Calculated properties

We ran PBEsol on the band of the Si-O stretch of OH bonded to Hf and Si (mixed with the torsion of OH bonded to Si; 2 modes per cell) at the reacting site before the step Hf-O-H* + SiH(NMe2)3 → Hf-O-SiH(NMe2)2* + HNMe2 (earlier: HfCl4 binds at O-H and loses Cl as HCl, then H2O replaces the grafted group's Cl with OH, releasing HCl (three times)) on (101)-oriented alpha-cristobalite SiO2 with 4.9 Q3 Si-OH surface sites per nm² (cell covering 1.6 square nanometres) (remark: not checked against measurements) and found that its infrared intensity (per cell, field normal to the surface) is 55 km/mol.